Calculated properties

* bare Ru(0001) slab, reaction MeSH → SMe* + H* (by S-H scission; MeSH = methanethiol), 1.01 nm² periodic slab, gas held at 10 Pa: transition-state theory on optB88-vdW//r²SCAN+rVV10 (remark: r2SCAN+rVV10 missed its lab check on sticking probabilities) log₁₀ of the net reaction rate per surface site (s⁻¹) at 150 °C, side reactions ignored 4.6, log₁₀ of the net reaction rate per surface site (s⁻¹) at 250 °C, side reactions ignored 4.5, log₁₀ of the net reaction rate per surface site (s⁻¹) at 350 °C, side reactions ignored 4.5, log₁₀ of the net reaction rate per surface site (s⁻¹) at 450 °C, side reactions ignored 4.5